DFT results

Compound & Symmetry & Method & Result \\
\hline
NaCe5S8 & I-4 & r2SCAN & formation energy -2.3 eV atom⁻¹ \\
Ag2Pu2O7 & C2/m & r2SCAN+U & net spin moment 0.0 μB/atom \\
Zn2NF & I-42d & r2SCAN & energy separation between the two highest valence bands 0.00 eV \\
Ca28Al11 & Imm2 & r2SCAN & mean net atomic charge of Ca from Bader analysis 1.22 e; mean net atomic charge of Al from Bader analysis -3.10 e \\
MgMnV5O12 & P1 & r2SCAN+U & net spin moment 0.5 μB/atom \\
CsTl2CdF5 & Immm & r2SCAN & density of states effective mass for electrons 0.70 m0; Nc at 300 K 1.5e+19 cm⁻³; CB1–CB2 separation 0.28 eV; hole effective mass 1.4 m0; density-of-states mass md* for holes 2.9 m0; Nv at 300 K 1.2e+20 cm⁻³ \\
CaPdSn3 & I4mm & r2SCAN & DOS(EF) 0.29 per eV per atom \\
ErH2Cl & P-3m1 & r2SCAN+rVV10 & average volume per atom 14 Å³ per atom \\
Ta2GaSb3 & P-4m2 & r2SCAN & mean net atomic charge of Ta from Bader analysis 0.96 e; mean net atomic charge of Ga from Bader analysis -0.17 e; mean net atomic charge of Sb from Bader analysis -0.59 e \\
YScGe & I4/mmm & r2SCAN & volume magnetization μ0M 0.14 T; electron spin polarisation at εF 53 % \\
C12H9N3O2S & P-1 & r2SCAN+rVV10 & energy above the hull (EAH) 300 meV/atom; cohesive energy per atom 5.12 eV atom⁻¹; ρ 1.64 g cm⁻³ \\
CaZnSi & P63/mmc & r2SCAN & ε2 at 3 eV excluding the intraband (Drude) term 9.3; ε2 at 5 eV excluding the intraband (Drude) term 7.8 \\